Calculated properties

MoO2(acac)2 adsorbed on Mo(321) precovered with 5.4 Al per nm² (1.67 nm² cell, acac: acetylacetonate) was studied in rev-vdW-DF2 (remark: this method missed its lab check on clean surfaces), where its adsorption energy (negative if bound) equals -6.09 eV.